DFT results

alpha-Al2O3 [R-3c], Hf on Al's site next to Zr on Al's site, in its lowest form at each charge by hybrid DFT (HSE06) (remark: the supercell may bias an open shell's anisotropy; not checked against measurements) => formation energy relative to the unstrained crystal at -1.5% hydrostatic volume strain, charge -1, Fermi energy at the valence band edge 634 meV, formation energy relative to the unstrained crystal at +1.5% hydrostatic volume strain, charge -1, Fermi energy at the valence band edge -615 meV, ΔE_form (-2% biaxial strain, (001) plane, q = -1, E_F at VBM) 1166 meV, ΔE_form (+2% biaxial strain, (001) plane, q = -1, E_F at VBM) -1351 meV, strain-induced shift in formation energy for the lowest-energy defect orientation, uniaxial stress along [100], -1% strain, q = -1, E_F = E_VBM 180 meV, strain-induced shift in formation energy for the lowest-energy defect orientation, uniaxial stress along [100], +1% strain, q = -1, E_F = E_VBM -285 meV